Relaxed structures from a DFT study of these cases:
- an N vacancy with added Cl near the interface of Al2O3 on Al0.25Ga0.75N(0001)
- an N vacancy near the interface of Al2O3 on Al0.25Ga0.75N(0001)

They can include metastable forms and reference structures, such as a clean host or a free molecule. Learned potentials proposed many of the starting structures, and made any amorphous part.

A periodic cell (Al71ClGa56H4N74O79), relaxed in r2SCAN:
285
Lattice="11.4785 0 0 -0.4415 11.47 0 -0.3357 -0.4538 23.5157" pbc="T T T"
N 3.49 0.891 0.015
N 5.581 3.178 0.028
N 8.725 2.4 0.138
N 2.526 3.999 0.119
N 10.952 4.798 0.103
N 7.847 5.497 0.053
N 0.799 10.095 0.057
N 0.36 1.682 0.187
N 4.719 6.292 0.17
N 6.926 8.595 0.175
N 3.947 9.336 0.243
N 6.538 0.165 0.306
N 1.739 7.079 0.26
N 10.045 7.843 0.32
N 9.112 10.923 0.317
Al 5.177 1.456 0.716
Ga 2.184 2.179 0.72
Ga 10.479 3.006 0.731
Ga 7.353 3.719 0.671
Ga 4.326 4.47 0.742
Ga 2.566 10.624 0.75
Ga 1.221 5.255 0.795
Ga 9.575 5.999 0.798
Ga 6.54 6.763 0.761
Al 3.494 7.569 0.819
Ga 0.361 8.348 0.835
Al 5.668 9.833 0.843
Ga 10.954 11.338 0.791
Al 8.286 0.72 0.867
Ga 8.67 9.091 0.887
N 8.253 0.666 2.744
N 5.181 1.372 2.665
N 2.163 2.15 2.7
N 10.524 2.954 2.686
N 7.408 3.709 2.666
N 4.325 4.473 2.703
N 1.246 5.287 2.747
N 6.53 6.774 2.719
N 3.407 7.532 2.71
N 5.672 9.868 2.727
N 2.561 10.649 2.716
N 10.958 11.353 2.733
N 9.62 5.992 2.751
N 0.405 8.284 2.777
N 8.736 9.069 2.803
Al 6.519 0.155 3.315
Al 3.454 0.909 3.326
Ga 0.368 1.678 3.33
Ga 8.744 2.46 3.335
Ga 5.65 3.18 3.293
Ga 2.562 3.964 3.323
Ga 7.841 5.478 3.344
Ga 4.762 6.258 3.339
Ga 3.883 9.333 3.317
Ga 10.96 4.726 3.368
Al 1.694 7.024 3.361
Ga 10.08 7.782 3.365
Ga 6.963 8.551 3.385
Ga 0.813 10.09 3.372
Ga 9.176 10.868 3.373
N 6.557 0.122 5.21
N 5.668 3.183 5.248
N 3.426 0.855 5.265
N 0.321 1.685 5.292
N 8.802 2.446 5.291
N 2.567 3.954 5.279
N 10.949 4.668 5.33
N 7.831 5.498 5.297
N 4.814 6.261 5.3
N 1.684 6.999 5.263
N 10.056 7.792 5.318
N 7.012 8.509 5.334
N 3.863 9.329 5.266
N 0.839 10.081 5.319
N 9.206 10.792 5.323
Ga 5.244 1.396 5.842
Ga 8.325 0.641 5.888
Ga 2.095 2.182 5.885
Al 10.518 2.923 5.935
Ga 7.429 3.691 5.919
Ga 4.347 4.453 5.901
Ga 1.241 5.221 5.943
Ga 9.62 5.981 5.909
Al 6.551 6.753 5.896
Ga 3.454 7.527 5.905
Ga 0.362 8.283 5.924
Al 8.755 9.039 5.907
Ga 5.655 9.809 5.889
Al 2.571 10.551 5.868
Ga -0.503 11.348 5.945
N 8.354 0.655 7.825
N 5.24 1.373 7.793
N 10.531 2.857 7.849
N 4.304 4.405 7.846
N 6.56 6.727 7.779
N 8.783 9.036 7.799
N 5.607 9.782 7.826
N 2.6 10.518 7.786
N -0.001 -0.097 7.91
N 2.083 2.192 7.891
N 7.452 3.63 7.87
N 1.278 5.176 7.925
N 9.636 5.953 7.853
N 3.463 7.55 7.858
N 0.373 8.267 7.878
Ga 3.449 0.874 8.121
Al 8.773 2.39 8.446
Ga 4.793 6.216 8.417
Ga 6.995 8.531 8.421
Ga 6.585 0.095 8.46
Al 0.356 1.646 8.537
Ga 5.656 3.13 8.531
Al 2.602 3.93 8.491
Ga 10.93 4.671 8.501
Ga 7.859 5.449 8.474
Ga 1.709 7.007 8.498
Ga 10.077 7.732 8.491
Al 3.896 9.293 8.468
Ga 0.842 10.037 8.537
Ga 9.237 10.821 8.46
N 6.694 -0.022 10.326
N 8.794 2.399 10.328
N 4.804 6.161 10.327
N 6.998 8.538 10.348
N 2.654 3.976 10.422
N 7.845 5.441 10.424
N 10.081 7.676 10.44
N 3.898 9.291 10.38
N 9.328 10.779 10.393
Cl 3.424 0.861 10.506
N 0.302 1.658 10.505
N 5.63 3.114 10.454
N 10.899 4.648 10.476
N 1.718 7.01 10.472
N 0.888 9.962 10.517
Ga 7.401 3.626 10.919
Ga 1.229 5.225 10.902
Al 5.699 9.787 10.935
Ga 8.397 0.561 11.009
Al 10.423 2.901 11.049
Ga 6.53 6.745 10.994
Ga 3.556 7.445 11.01
Ga 8.777 9.033 10.972
Al 4.447 4.436 11.052
Ga 0.32 8.184 11.141
Ga 1.874 2.459 11.246
Ga 9.543 5.946 11.187
Ga -0.453 11.237 11.186
Al 2.55 10.206 11.302
Ga 5.689 1.234 11.72
H 8.581 0.629 12.541
O 4.865 4.892 12.742
O 1.12 5.072 12.738
O 6.619 7.263 12.749
O 5.434 9.735 12.669
O 7.286 3.34 12.78
O 3.832 7.377 12.827
O 9.087 8.956 12.805
O 10.326 3.043 12.872
O 9.037 6.102 13.025
O 2.635 10.749 12.986
O -0.198 10.758 12.985
O 4.323 2.42 13.055
O 1.636 2.522 13.071
O 0.23 7.927 13.059
Al 5.606 3.493 13.64
Al 8.167 7.65 13.558
Al 8.716 2.877 13.743
Al 0.357 3.708 13.733
Al 5.298 8.197 13.694
Al 4.364 10.773 13.671
Al 0.81 6.441 13.821
Al 3.949 5.905 13.95
Al 10.576 9.257 13.943
Al 1.577 -0.199 14.24
Al 3.033 2.526 14.227
O 8.57 1.336 14.64
O -0.379 5.322 14.622
O 2.327 6.282 14.72
O 6.978 8.551 14.748
O 5.43 0.473 14.834
Al 9.301 5.711 14.836
O 4.312 9.366 14.809
O 3.922 4.078 14.919
O 0.314 0.871 15.026
O 5.075 6.792 14.976
O 9.624 7.608 14.997
O 2.898 0.944 15.108
O 8.949 3.96 15.066
O 9.426 10.234 15.089
O 6.49 3.021 15.153
O 0.727 9.754 15.151
Al 10.062 0.494 15.269
Al 6.93 1.162 15.445
O 0.943 3.399 15.419
O 7.513 5.892 15.548
Al 7.961 9.581 15.834
Al 6.497 7.274 16.032
Al 7.43 4.193 16.211
Al 4.399 0.839 16.327
Al -0.105 4.801 16.387
O 7.207 11.048 16.393
Al 0.52 1.949 16.536
Al 2.31 6.466 16.475
Al 4.033 9.108 16.489
Al 4.323 4.074 16.647
O 2.501 8.208 16.733
O 10.254 1.316 16.793
O 9.734 5.718 16.819
Al 0.978 9.213 16.793
O 0.692 6.233 16.927
Al 9.65 7.516 16.906
O 7.986 8.217 16.987
O 6.078 1.379 17.057
O 3.801 2.434 17.089
O 5.293 8.025 17.227
O 5.911 4.565 17.303
O 10.796 8.837 17.305
O 3.889 10.725 17.267
O 3.231 5.279 17.397
O -0.232 3.436 17.533
O 8.446 3.746 17.677
Al 7.109 0.326 17.922
O 1.489 1.367 17.975
Al 9.555 2.42 17.957
O 1.554 9.87 18.394
Al 9.062 5.287 18.562
O 8.436 1.136 18.655
Al 3.266 2.304 18.783
O 9.715 7.152 18.859
Al 5.041 7.634 18.941
Al 10.258 9.253 18.977
Al 1.498 -0.021 19.111
Al 5.878 4.608 19.131
O 5.86 10.726 19.071
O 2.086 3.637 19.205
O 8.659 10.057 19.213
Al 4.039 10.614 19.181
O -0.655 10.971 19.183
Al 0.26 3.383 19.323
Al 2.892 5.283 19.28
O 3.717 8.773 19.281
O 3.379 0.592 19.448
O 4.63 5.98 19.397
O 1.662 6.616 19.388
O 10.516 2.1 19.472
O 4.772 3.227 19.535
O 10.638 4.872 19.482
Al 1.924 8.418 19.536
Al 9.811 0.422 19.552
O 7.536 5.165 19.6
Al -0.195 6.611 19.687
Al 7.077 9.638 19.711
O 6.484 8.037 19.796
O 0.098 8.474 19.956
O 1.562 -0.299 21.024
O 6.705 2.005 21.208
O 0.532 3.529 21.209
O 3.01 5.064 21.189
O 3.959 10.573 21.179
O 9.281 0.545 21.285
O 3.396 2.226 21.44
Al 5.215 2.856 21.415
O 5.791 4.687 21.397
O 2.03 8.629 21.353
O 8.929 3.778 21.467
Al 7.593 5.065 21.518
O 10.808 6.304 21.451
O 7.205 9.707 21.487
Al 3.167 0.407 21.551
O 8.011 6.867 21.605
O 4.815 7.597 21.603
O 10.001 9.214 21.62
Al 0.456 9.549 21.624
Al 10.585 4.478 21.702
Al 6.616 8.015 21.742
Al 8.324 2.051 21.757
Al 2.222 3.567 21.753
Al 4.463 5.841 21.805
Al 3.661 8.958 21.888
Al 9.622 7.475 22.01
Al 8.727 10.411 22.013
H 0.027 1.205 22.681
H 6.232 -0.305 22.795
H 1.366 6.642 22.755

A periodic cell (Al71ClGa56H4N74O79, charge +1, net moment 1 μB), relaxed in r2SCAN:
285
Lattice="11.4785 0 0 -0.4415 11.47 0 -0.3357 -0.4538 23.5157" pbc="T T T"
N 3.49 0.886 0.013
N 5.575 3.176 0.028
N 8.718 2.399 0.139
N 2.526 3.999 0.12
N 10.943 4.798 0.106
N 7.838 5.496 0.056
N 0.799 10.09 0.055
N 0.354 1.684 0.186
N 4.711 6.29 0.189
N 6.918 8.592 0.178
N 6.533 0.165 0.308
N 1.733 7.081 0.263
N 10.036 7.846 0.323
N 3.945 9.328 0.251
N 9.111 10.921 0.324
Al 5.173 1.458 0.717
Ga 2.179 2.178 0.715
Ga 10.471 3.008 0.731
Ga 7.348 3.72 0.672
Ga 4.321 4.466 0.75
Ga 1.214 5.257 0.79
Ga 9.566 6.001 0.799
Ga 6.536 6.764 0.77
Al 3.483 7.57 0.83
Ga 0.352 8.349 0.838
Al 5.665 9.836 0.846
Ga 2.562 10.623 0.752
Ga 10.953 11.34 0.79
Al 8.282 0.721 0.867
Ga 8.663 9.093 0.893
N 8.241 0.684 2.746
N 5.17 1.391 2.67
N 2.152 2.167 2.698
N 10.511 2.971 2.687
N 7.398 3.728 2.672
N 4.315 4.492 2.71
N 1.234 5.306 2.743
N 6.521 6.798 2.727
N 3.396 7.554 2.719
N 5.662 9.889 2.732
N 2.551 10.667 2.72
N 10.945 11.37 2.734
N 9.608 6.013 2.753
N 0.391 8.303 2.779
N 8.722 9.091 2.809
Al 6.509 0.177 3.315
Al 3.443 0.93 3.323
Ga 0.354 1.697 3.324
Ga 8.732 2.476 3.335
Ga 5.641 3.201 3.291
Ga 2.547 3.984 3.312
Ga 7.83 5.502 3.342
Ga 4.752 6.282 3.336
Ga 3.874 9.355 3.319
Ga 10.946 4.746 3.36
Al 1.68 7.045 3.357
Ga 10.066 7.805 3.365
Ga 6.951 8.577 3.392
Ga 0.799 10.111 3.369
Ga 9.162 10.891 3.376
N 6.54 0.164 5.219
N 3.411 0.892 5.275
N 0.3 1.719 5.289
N 8.783 2.475 5.301
N 5.655 3.226 5.255
N 2.549 3.992 5.271
N 10.929 4.703 5.325
N 7.814 5.545 5.301
N 4.801 6.308 5.301
N 1.667 7.038 5.26
N 10.034 7.836 5.32
N 6.992 8.56 5.348
N 3.853 9.37 5.276
N 0.818 10.119 5.319
N 9.179 10.836 5.336
Ga 5.229 1.44 5.829
Ga -0.086 -0.085 5.941
Ga 8.299 0.678 5.908
Ga 2.068 2.224 5.864
Al 10.499 2.96 5.927
Ga 7.425 3.739 5.899
Ga 4.325 4.505 5.871
Ga 1.219 5.26 5.927
Ga 9.609 6.024 5.899
Al 6.535 6.805 5.893
Ga 3.435 7.569 5.896
Ga 0.342 8.321 5.915
Al 8.737 9.083 5.913
Ga 5.638 9.861 5.899
Al 2.548 10.584 5.857
N 5.21 1.451 7.809
N 10.503 2.902 7.846
N 4.279 4.483 7.828
N 9.625 6.01 7.847
N 6.541 6.809 7.787
N 8.759 9.098 7.815
N 2.572 10.569 7.782
N -0.038 -0.048 7.916
N 8.299 0.703 7.879
N 2.053 2.244 7.886
N 7.447 3.701 7.863
N 1.256 5.224 7.913
N 3.443 7.615 7.859
N 0.35 8.316 7.873
N 5.587 9.877 7.865
Ga 3.411 0.927 8.057
Al 8.755 2.449 8.445
Ga 5.646 3.24 8.428
Ga 7.851 5.529 8.448
Ga 4.772 6.291 8.394
Ga 6.973 8.616 8.43
Ga 6.527 0.183 8.49
Al 0.327 1.694 8.526
Al 2.577 3.983 8.46
Ga 10.911 4.719 8.487
Ga 1.683 7.054 8.479
Ga 10.058 7.787 8.487
Al 3.87 9.358 8.46
Ga 0.806 10.084 8.524
Ga 9.21 10.877 8.481
N 8.771 2.469 10.337
N 4.8 6.25 10.321
N 5.641 3.288 10.38
N 2.657 4.022 10.392
N 7.83 5.559 10.407
N 10.046 7.746 10.441
N 6.946 8.7 10.371
N 3.875 9.358 10.376
N 9.258 10.864 10.434
N 6.525 0.183 10.482
Cl 3.381 0.865 10.518
N 0.275 1.697 10.503
N 10.873 4.699 10.471
N 1.698 7.051 10.465
N 0.835 10.003 10.51
Ga 7.451 3.767 10.914
Ga 1.207 5.262 10.88
Al 4.404 4.561 11.002
Ga 6.52 6.873 10.956
Ga 3.523 7.515 10.965
Ga 8.753 9.1 11.001
Al 5.614 9.888 11.011
Ga 8.374 0.663 11.057
Al 10.418 2.955 11.053
Ga 0.292 8.212 11.147
Ga -0.045 -0.196 11.215
Ga 1.831 2.521 11.207
Ga 9.543 6.013 11.187
Ga 5.556 1.619 11.256
Al 2.487 10.177 11.294
H 8.38 0.694 12.592
O 7.303 3.32 12.74
O 1.152 5.016 12.712
O 6.599 7.35 12.724
O 5.327 9.911 12.745
O 4.745 4.777 12.76
O 3.869 7.48 12.781
O 9.073 8.956 12.825
O 4.726 2.063 12.891
O 10.377 3.001 12.878
O 8.991 6.098 13.019
O -0.231 10.725 13.011
O 2.584 10.693 12.969
O 1.829 2.485 13.067
O 0.229 7.879 13.058
Al 8.158 7.646 13.565
Al 5.681 3.438 13.686
Al 0.43 3.659 13.74
Al 5.331 8.283 13.716
Al 8.738 2.844 13.766
Al 3.981 6.037 13.819
Al 0.838 6.39 13.802
Al 4.176 10.723 13.881
Al 3.293 2.21 14.047
Al 10.566 9.182 13.976
Al 1.122 11.152 14.241
O 8.675 1.273 14.629
O -0.361 5.316 14.586
O 2.402 6.173 14.665
O 5.543 0.414 14.833
Al 9.326 5.698 14.813
O 6.97 8.559 14.761
O 4.141 3.585 14.868
O 5.11 6.768 14.921
O 4.263 9.293 14.896
O 3.092 0.693 14.987
O 9.618 7.594 14.989
O 0.428 0.801 15.092
O 6.688 2.924 15.105
O 9.02 3.946 15.063
O 0.736 9.637 15.141
O 9.464 10.194 15.128
Al 10.153 0.447 15.284
O 0.857 3.363 15.44
Al 7.045 1.089 15.464
O 7.521 5.848 15.528
Al 7.995 9.547 15.864
Al 6.513 7.231 16.028
Al 7.496 4.145 16.211
Al 4.516 0.764 16.385
Al -0.121 4.749 16.366
Al 2.351 6.365 16.438
O 7.261 11.017 16.43
Al 0.539 1.935 16.583
Al 4.345 3.885 16.622
Al 4.032 9.031 16.589
O 2.515 8.109 16.744
O 10.289 1.297 16.796
O 9.745 5.689 16.813
O 0.719 6.182 16.849
Al 0.983 9.108 16.794
Al 9.654 7.473 16.922
O 7.987 8.16 16.982
O 6.149 1.353 17.058
O 3.804 2.278 17.131
O 5.927 4.438 17.249
O 5.312 7.939 17.233
O 3.251 5.127 17.307
O 10.795 8.79 17.31
O 3.95 10.67 17.306
O -0.216 3.418 17.575
O 8.484 3.714 17.684
Al 7.156 0.3 17.96
O 1.506 1.326 18.003
Al 9.599 2.396 17.979
O 1.565 9.811 18.37
Al 9.072 5.258 18.577
O 8.477 1.121 18.674
Al 3.259 2.239 18.822
O 9.72 7.112 18.862
Al 5.064 7.58 18.958
Al 10.269 9.219 18.987
Al 1.516 -0.081 19.111
Al 5.883 4.552 19.082
O 5.893 10.708 19.1
O 2.096 3.595 19.214
O 8.67 10.027 19.197
Al 4.079 10.574 19.232
O -0.638 10.928 19.187
Al 2.913 5.224 19.258
O 4.636 5.921 19.319
O 1.675 6.565 19.35
O 3.739 8.734 19.255
Al 0.272 3.365 19.356
O 3.394 0.529 19.472
O 10.553 2.063 19.497
O 4.776 3.19 19.524
O 10.637 4.847 19.508
Al 1.941 8.368 19.527
Al 9.841 0.394 19.572
O 7.523 5.136 19.58
Al -0.187 6.579 19.703
Al 7.102 9.603 19.724
O 6.5 8.007 19.803
O 0.114 8.431 19.952
O 1.577 -0.344 21.022
O 6.702 1.985 21.205
O 0.537 3.526 21.225
O 3.027 5.042 21.176
O 3.976 10.53 21.192
O 9.284 0.523 21.293
O 2.044 8.585 21.343
O 3.393 2.204 21.424
Al 5.216 2.843 21.418
O 5.784 4.671 21.403
O 8.922 3.765 21.464
Al 7.583 5.047 21.515
O 10.814 6.293 21.462
O 7.224 9.676 21.494
Al 3.174 0.377 21.552
O 8.014 6.843 21.602
O 4.816 7.56 21.586
O 10.01 9.197 21.609
Al 0.467 9.517 21.626
Al 10.58 4.467 21.708
Al 8.321 2.035 21.758
Al 2.229 3.554 21.756
Al 4.461 5.812 21.838
Al 6.62 7.99 21.752
Al 3.664 8.921 21.904
Al 9.62 7.461 22.013
Al 8.736 10.393 22.024
H 0.017 1.208 22.68
H 6.225 -0.304 22.797
H 1.362 6.649 22.758

A periodic cell (Al71ClGa56H4N74O79, charge +1, net moment 1 μB), relaxed in r2SCAN:
285
Lattice="11.4785 0 0 -0.4415 11.47 0 -0.3357 -0.4538 23.5157" pbc="T T T"
N 3.49 0.888 0.017
N 5.578 3.177 0.032
N 8.722 2.399 0.142
N 2.526 3.998 0.122
N 10.948 4.797 0.107
N 7.842 5.496 0.058
N 0.799 10.092 0.058
N 0.357 1.683 0.19
N 4.715 6.291 0.182
N 6.921 8.594 0.179
N 3.945 9.332 0.249
N 6.535 0.164 0.31
N 1.736 7.079 0.265
N 10.04 7.844 0.324
N 9.111 10.921 0.323
Al 5.175 1.456 0.718
Ga 2.182 2.178 0.718
Ga 10.475 3.007 0.732
Ga 7.351 3.719 0.672
Ga 4.323 4.468 0.747
Ga 1.218 5.255 0.794
Ga 9.571 5.999 0.8
Ga 6.538 6.763 0.766
Al 3.489 7.569 0.826
Ga 0.357 8.348 0.836
Al 5.666 9.834 0.845
Ga 2.564 10.623 0.751
Ga 10.953 11.338 0.791
Al 8.284 0.72 0.869
Ga 8.666 9.091 0.89
N 8.249 0.674 2.749
N 5.177 1.381 2.671
N 2.159 2.158 2.702
N 10.52 2.961 2.69
N 7.405 3.717 2.672
N 4.321 4.481 2.71
N 1.243 5.295 2.749
N 6.527 6.785 2.725
N 3.403 7.542 2.717
N 5.668 9.878 2.732
N 2.557 10.657 2.721
N 10.953 11.361 2.736
N 9.617 6.001 2.755
N 0.4 8.293 2.78
N 8.731 9.079 2.808
Al 6.516 0.165 3.315
Al 3.45 0.918 3.325
Ga 0.363 1.687 3.327
Ga 8.74 2.467 3.335
Ga 5.647 3.189 3.291
Ga 2.556 3.973 3.318
Ga 7.837 5.489 3.342
Ga 4.759 6.269 3.337
Ga 3.88 9.343 3.318
Ga 10.955 4.734 3.364
Al 1.689 7.033 3.36
Ga 10.075 7.793 3.364
Ga 6.959 8.563 3.387
Ga 0.808 10.099 3.37
Ga 9.171 10.879 3.373
N 6.551 0.142 5.216
N 3.421 0.872 5.273
N 0.315 1.701 5.294
N 8.796 2.46 5.298
N 5.665 3.203 5.253
N 2.561 3.971 5.28
N 10.944 4.684 5.33
N 7.826 5.519 5.3
N 4.81 6.283 5.303
N 1.679 7.017 5.264
N 10.049 7.813 5.32
N 7.005 8.534 5.341
N 3.86 9.348 5.272
N 0.833 10.099 5.322
N 9.197 10.813 5.331
Ga 5.239 1.417 5.833
Ga -0.069 -0.105 5.941
Ga 8.316 0.658 5.895
Ga 2.086 2.2 5.875
Al 10.513 2.94 5.931
Ga 7.43 3.713 5.907
Ga 4.341 4.477 5.886
Ga 1.233 5.24 5.934
Ga 9.619 6.001 5.9
Al 6.547 6.778 5.891
Ga 3.448 7.547 5.898
Ga 0.356 8.301 5.918
Al 8.75 9.059 5.906
Ga 5.65 9.832 5.89
Al 2.563 10.568 5.864
N 8.332 0.677 7.849
N 5.229 1.409 7.798
N 4.298 4.44 7.84
N 9.637 5.98 7.848
N 6.556 6.767 7.78
N 8.776 9.064 7.805
N 5.601 9.824 7.84
N 2.591 10.544 7.789
N -0.013 -0.075 7.913
N 2.075 2.214 7.893
N 10.523 2.878 7.851
N 7.454 3.664 7.866
N 1.272 5.199 7.921
N 3.457 7.58 7.858
N 0.367 8.291 7.876
Ga 3.437 0.899 8.095
Al 8.768 2.418 8.446
Ga 4.788 6.253 8.399
Ga 6.988 8.573 8.42
Ga 6.56 0.134 8.465
Al 0.348 1.667 8.53
Ga 5.659 3.179 8.478
Al 2.595 3.955 8.473
Ga 10.924 4.694 8.492
Ga 7.861 5.488 8.453
Ga 1.701 7.03 8.486
Ga 10.073 7.758 8.485
Al 3.888 9.323 8.464
Ga 0.83 10.059 8.53
Ga 9.229 10.847 8.465
N 8.785 2.435 10.334
N 4.808 6.205 10.316
N 6.614 0.07 10.378
N 5.647 3.196 10.417
N 2.657 3.998 10.405
N 7.846 5.505 10.406
N 10.072 7.711 10.437
N 6.978 8.62 10.355
N 3.89 9.322 10.38
N 9.299 10.821 10.405
Cl 3.43 0.871 10.528
N 0.297 1.676 10.505
N 10.893 4.673 10.471
N 1.714 7.032 10.467
N 0.87 9.984 10.515
Ga 7.439 3.71 10.918
Ga 1.223 5.246 10.892
Ga 8.385 0.606 11.034
Al 10.425 2.927 11.05
Al 4.432 4.499 11.014
Ga 6.532 6.81 10.966
Ga 3.546 7.478 10.986
Ga 8.771 9.066 10.98
Al 5.661 9.838 10.97
Ga 0.313 8.2 11.141
Ga -0.026 -0.216 11.197
Ga 1.86 2.486 11.22
Ga 9.55 5.981 11.183
Al 2.528 10.205 11.296
Ga 5.693 1.507 11.483
H 8.522 0.644 12.566
O 4.795 4.847 12.735
O 1.138 5.054 12.724
O 6.618 7.303 12.726
O 5.38 9.826 12.707
O 7.299 3.377 12.769
O 3.852 7.425 12.804
O 9.087 8.957 12.808
O 10.355 3.027 12.871
O 4.52 2.266 12.968
O 9.024 6.1 13.014
O -0.203 10.748 12.991
O 2.626 10.726 12.983
O 1.736 2.521 13.065
O 0.238 7.91 13.053
Al 8.173 7.647 13.558
Al 8.728 2.87 13.749
Al 5.633 3.502 13.677
Al 0.393 3.691 13.738
Al 5.327 8.219 13.702
Al 0.821 6.421 13.814
Al 4.261 10.692 13.797
Al 3.956 5.966 13.884
Al 10.575 9.228 13.957
Al 3.174 2.384 14.131
Al 1.564 -0.24 14.25
O 8.608 1.309 14.621
O -0.374 5.326 14.599
O 2.361 6.225 14.698
O 6.972 8.548 14.746
O 5.468 0.44 14.801
Al 9.311 5.703 14.825
O 4.025 3.862 14.883
O 5.099 6.762 14.94
O 4.288 9.295 14.865
O 9.618 7.603 14.987
O 0.352 0.846 15.05
O 2.973 0.852 15.054
O 6.574 2.974 15.131
O 8.986 3.95 15.067
O 0.731 9.707 15.146
O 9.441 10.218 15.098
Al 10.09 0.476 15.273
Al 6.972 1.122 15.436
O 0.878 3.388 15.433
O 7.516 5.865 15.527
Al 7.976 9.56 15.841
Al 6.506 7.245 16.03
Al 7.46 4.167 16.212
Al 4.44 0.802 16.348
Al -0.123 4.771 16.376
O 7.226 11.03 16.393
Al 2.317 6.415 16.464
Al 0.515 1.946 16.559
Al 4.33 3.988 16.638
Al 4.026 9.058 16.555
O 2.495 8.157 16.74
O 10.257 1.311 16.79
O 9.73 5.702 16.812
Al 0.974 9.168 16.795
O 0.691 6.208 16.885
Al 9.651 7.493 16.914
O 6.099 1.35 17.037
O 7.983 8.185 16.977
O 3.802 2.362 17.108
O 5.298 7.968 17.23
O 5.916 4.509 17.277
O 10.788 8.819 17.304
O 3.908 10.696 17.276
O 3.233 5.205 17.355
O -0.234 3.426 17.559
O 8.457 3.731 17.682
Al 7.126 0.307 17.926
O 1.49 1.344 17.979
Al 9.567 2.408 17.97
O 1.554 9.844 18.382
Al 9.063 5.273 18.572
O 8.446 1.124 18.658
Al 3.263 2.274 18.802
O 9.716 7.132 18.857
Al 5.051 7.604 18.954
Al 10.258 9.237 18.982
Al 1.5 -0.048 19.109
Al 5.878 4.581 19.11
O 5.869 10.714 19.074
O 2.087 3.613 19.211
O 8.658 10.041 19.202
Al 4.052 10.596 19.204
O -0.653 10.95 19.186
Al 0.259 3.372 19.342
Al 2.898 5.253 19.272
O 3.724 8.754 19.257
O 4.629 5.949 19.362
O 1.664 6.591 19.366
O 3.382 0.563 19.455
O 10.524 2.08 19.486
O 4.773 3.208 19.529
O 10.633 4.86 19.499
Al 1.929 8.394 19.53
Al 9.816 0.406 19.56
O 7.527 5.152 19.593
Al -0.194 6.596 19.696
Al 7.083 9.625 19.72
O 6.49 8.024 19.801
O 0.102 8.453 19.953
O 1.567 -0.32 21.023
O 6.702 1.995 21.21
O 0.531 3.525 21.219
O 3.014 5.053 21.185
O 3.963 10.551 21.181
O 9.277 0.533 21.289
O 2.035 8.607 21.346
O 3.394 2.215 21.434
Al 5.214 2.849 21.418
O 5.785 4.679 21.402
O 8.923 3.772 21.469
Al 7.587 5.056 21.519
O 10.81 6.3 21.458
O 7.21 9.694 21.492
Al 3.168 0.393 21.551
O 8.01 6.855 21.606
O 4.812 7.579 21.594
O 10.003 9.206 21.616
Al 0.459 9.534 21.624
Al 10.581 4.473 21.706
Al 6.616 8.003 21.747
Al 8.322 2.043 21.759
Al 2.223 3.559 21.755
Al 4.459 5.826 21.822
Al 3.66 8.94 21.897
Al 9.619 7.468 22.014
Al 8.729 10.402 22.02
H 0.023 1.207 22.684
H 6.23 -0.305 22.799
H 1.364 6.644 22.759
